DFT results

rhombohedral scandium aluminum gallium oxide (Sc₂AlGaO₆) (space group R3) | DFT (PBE) (remark: doubtful) | directional harmonic mean hole mass ⟨1/mh*⟩⁻¹: 1.322 m0
Bi2TiWO8 (space group C2), +2.4% uniaxial strain along [010], other dimensions held | DFT (PBE) | directional harmonic mean hole mass ⟨1/mh*⟩⁻¹: 0.750 m0 | strain-induced change in total energy: 2.121 meV atom⁻¹ | uniaxial stress (tension positive): 2.373 GPa
KAg2PS4 (space group I-42m), at 2 GPa | r²SCAN+D3(BJ) | directional harmonic mean hole mass ⟨1/mh*⟩⁻¹: 0.476 m0
NaOH (space group R3m) | AM05 (remark: doubtful) | directional harmonic mean hole mass ⟨1/mh*⟩⁻¹: 1.397 m0
HfZr2O6 (space group Immm), at 12 GPa | DFT (PBEsol) (remark: doubtful) | directional harmonic mean hole mass ⟨1/mh*⟩⁻¹: 0.692 m0
tetragonal barium strontium zirconium oxide (BaSrZr₂O₆) (space group I4̄2m) | DFT (PBEsol) (remark: doubtful) | directional harmonic mean hole mass ⟨1/mh*⟩⁻¹: 2.553 m0
SrSnTi2O6 (space group P4/mmm) | DFT (PBEsol) (remark: doubtful) | directional harmonic mean hole mass ⟨1/mh*⟩⁻¹: 0.803 m0
orthorhombic indium oxide (In₂O₃) (space group Fdd2) | DFT (PBEsol) | directional harmonic mean hole mass ⟨1/mh*⟩⁻¹: 1.032 m0